First-principles data

According to EAM (force field), Cu2Fe3 (space group R-3m) (remark: not the ground state) has an elastic constant C44 of 30.70 GPa, a Poisson's ratio (Hill average) of 0.376, a longitudinal speed of sound in a polycrystal of 4.494 km/s, a transverse speed of sound in a polycrystal of 2.006 km/s and an elastic Debye temperature of 295.6 K.
According to BLYP, Cu5Au (space group P-62m) has a formation energy of 0.0 eV/atom.
According to PBEsol, Al3IrTi2 (space group Cmmm) has a formation energy of -0.6 eV/atom.
According to PBEsol, Ca3AsBrCl2 (space group P4/mmm) has a formation energy of -2.0 eV/atom.
At the r2SCAN level, ZrHf4N4 (space group I4/m) (-1% biaxial strain in the (001) plane) (remark: doubtful: the average over energy may be far from the value at the Fermi level itself, and can even change the other way) shows a density of states within about 0.2 eV of the Fermi level of 0.434 states/eV per atom.
At the MS2 level, MnZrO3 (space group R3c) (+0.75% biaxial strain in the (0001) plane) shows a net magnetic moment of 0.0 μB/atom.
At the PBEsol level, RhCuTi4 (space group P4/mmm) shows a formation energy of -0.4 eV/atom.
According to MEAM (force field), L12 Pd3Fe has a volume of 14 Å³/atom.
According to SevenNet-0 (machine-learned potential), In2Ba3O5Se (space group P4/mmm) has a volume of 20 Å³/atom.
According to r²SCAN-L, InGaZnO4 (space group R3m) (remark: doubtful: it includes the strain energy of another functional's geometry) has a formation energy of -1.8 eV/atom.
According to rSCAN, ordered Hg0.375Mg0.625S0.875Se0.125 (space group P3m1) has a mean electron effective mass of 0.19 m_e.
According to LDA, elemental chlorine (space group Pbca) (at 6 GPa) has a calculated band gap of 0.6 eV.
According to HSE06, ordered Sr0.25Ba0.75Au (space group P3m1) has a bulk modulus of 20 GPa.
According to HSE06+D3(BJ), C5FeO5 (space group C2/c) has a calculated smallest direct gap of 4.904 eV.
At the OFR2 level, Ga4Ti2Hf (space group Immm) (at 8 GPa) shows a density of states within about 0.2 eV of the Fermi level of 0.435 states/eV per atom.
According to PBEsol+DMFT, Al3CrHg2O8 (space group R-3m) has a largest lasting moment of a d shell in the paramagnet of 2.983 μB and a largest instantaneous moment of a d shell of 3.110 μB.